According to Boltzmann equation in r2SCAN, with B's mass set to 27, TaBO4 [I4_1/amd] (temperature: 300, mass of: B, mass: 27.0) has an orientation-averaged phonon thermal conductivity at room temperature from the Boltzmann transport equation using r²SCAN and a modified mass for one element of 40.13 W m⁻¹ K⁻¹, a maximum directional κ_L at room temperature from the r2SCAN phonon Boltzmann transport equation with one element's mass modified of 45.07 W m⁻¹ K⁻¹, a smallest principal component of the lattice thermal conductivity tensor at room temperature from the Boltzmann transport equation with r²SCAN and a modified mass for one element of 37.65 W m⁻¹ K⁻¹, a lattice thermal conductivity anisotropy κ_max/κ_min at room temperature with one element's mass changed (BTE, r2SCAN) of 1.20, an isotopically pure average lattice thermal conductivity at room temperature (r2SCAN, BTE, one element's mass changed) of 40.37 W m⁻¹ K⁻¹ and an average phonon linewidth-to-frequency ratio at room temperature from the r2SCAN Boltzmann transport equation with the mass of one element modified of 0.66 %.

According to Boltzmann equation in r2SCAN, with Al's mass set to 10.8, AlB3N4 [P-43m] (temperature: 300, mass of: Al, mass: 10.8) has an orientation-averaged phonon thermal conductivity at room temperature from the Boltzmann transport equation using r²SCAN and a modified mass for one element of 147.74 W m⁻¹ K⁻¹, a maximum directional κ_L at room temperature from the r2SCAN phonon Boltzmann transport equation with one element's mass modified of 147.74 W m⁻¹ K⁻¹, a smallest principal component of the lattice thermal conductivity tensor at room temperature from the Boltzmann transport equation with r²SCAN and a modified mass for one element of 147.74 W m⁻¹ K⁻¹, a lattice thermal conductivity anisotropy κ_max/κ_min at room temperature with one element's mass changed (BTE, r2SCAN) of 1.00, an isotopically pure average lattice thermal conductivity at room temperature (r2SCAN, BTE, one element's mass changed) of 162.19 W m⁻¹ K⁻¹ and an average phonon linewidth-to-frequency ratio at room temperature from the r2SCAN Boltzmann transport equation with the mass of one element modified of 0.22 %.

At the Boltzmann equation in r2SCAN, with Be's mass set to 35 level, BeAs2 [C2/c] (temperature: 300, mass of: Be, mass: 35.0) shows an orientation-averaged phonon thermal conductivity at room temperature from the Boltzmann transport equation using r²SCAN and a modified mass for one element of 30.25 W m⁻¹ K⁻¹, a maximum directional κ_L at room temperature from the r2SCAN phonon Boltzmann transport equation with one element's mass modified of 32.95 W m⁻¹ K⁻¹, a smallest principal component of the lattice thermal conductivity tensor at room temperature from the Boltzmann transport equation with r²SCAN and a modified mass for one element of 27.18 W m⁻¹ K⁻¹, a lattice thermal conductivity anisotropy κ_max/κ_min at room temperature with one element's mass changed (BTE, r2SCAN) of 1.21, an isotopically pure average lattice thermal conductivity at room temperature (r2SCAN, BTE, one element's mass changed) of 30.25 W m⁻¹ K⁻¹ and an average phonon linewidth-to-frequency ratio at room temperature from the r2SCAN Boltzmann transport equation with the mass of one element modified of 0.30 %.

According to Boltzmann equation in r2SCAN+rVV10, with Te's mass set to 32.1, SiTeS [I212121] (temperature: 300, mass of: Te, mass: 32.1) has an orientation-averaged phonon thermal conductivity at room temperature from the Boltzmann transport equation using r²SCAN and a modified mass for one element of 6.25 W m⁻¹ K⁻¹, a maximum directional κ_L at room temperature from the r2SCAN phonon Boltzmann transport equation with one element's mass modified of 7.17 W m⁻¹ K⁻¹, a smallest principal component of the lattice thermal conductivity tensor at room temperature from the Boltzmann transport equation with r²SCAN and a modified mass for one element of 5.22 W m⁻¹ K⁻¹, a lattice thermal conductivity anisotropy κ_max/κ_min at room temperature with one element's mass changed (BTE, r2SCAN) of 1.37, an isotopically pure average lattice thermal conductivity at room temperature (r2SCAN, BTE, one element's mass changed) of 6.36 W m⁻¹ K⁻¹ and an average phonon linewidth-to-frequency ratio at room temperature from the r2SCAN Boltzmann transport equation with the mass of one element modified of 0.82 %.